Ca2Pd4Ge3Bi (P-4m2) by r2SCAN => shortest Pd–Ge bond length 2.42 Å, shortest Pd–Bi bond length 2.74 Å, shortest Ca–Pd bond length 3.29 Å
RuSc₄Te (P2₁/m) by r2SCAN => shortest Sc–Ru bond length 2.56 Å, shortest Sc–Te bond length 2.96 Å